Computed values

compound & space group & case & method & energy of formation [eV per atom] \\
\hline
layered antiperovskite Li7O2Br3 & I4/mmm & - & PBE & -1.68 \\
Cs$_2$CdF$_4$ & #139 & - & r2SCAN+rVV10 & -2.83 \\
TaW2B3 & Cmcm & no spin & PBE & -0.53 \\
Sc$_2$CO & #166 & - & r2SCAN+rVV10 & -2.17 \\
Cs3NaPb4 & Pmmn & - & r2SCAN & -0.36 \\
ThIr$_2$P$_2$ & #129 & - & PBEsol & -1.11 \\
LiAc$_2$TaO$_6$ & #14 & - & HSE06 & -3.21 \\
TlSeO3F & P-1 & - & r2SCAN+rVV10 & -1.06 \\